Computed values

[ωB97X-D3(BJ)] the reactant complex of the gas-phase oxidative addition Rh(C2H4)Cp + HF → RhH(C2H4)CpF, singlet: F-H bond length (bond that breaks during the reaction) = 0.94 angstrom, F-H MBO (bond broken on reaction) = 0.90, Rh–F separation for the bond created by the reaction = 2.39 angstrom, MBO of the Rh–F bond that forms in the reaction = 0.17, Rh–H separation for the bond created by the reaction = 2.42 angstrom, MBO of the Rh–H bond that forms in the reaction = 0.00